Calculated properties

Within r²SCAN, the LiCo₆Ge₆(10-11) surface [P6/mmm, hexagonal] (3.7 Å thin film) is found to have a DOS near EF (about ±0.2 eV) of 0.893 states/eV per atom.